DFT results

Crystal, Case, Method, Remark, IR intensity per cell with the field normal to the surface [km/mol]
amorphous SiO2 surface model (OH coverage = 4.1 nm⁻²), "band of the O-H stretch of OH bonded to Si (2 modes per cell) at the reacting site before the step O-H* + SiMe3(OMe) → O-SiMe2(OMe)* + CH4, 1.5 nm² per periodic cell", r2SCAN+rVV10, "not checked against measurements; one small patch, and a learned potential made the glass", 110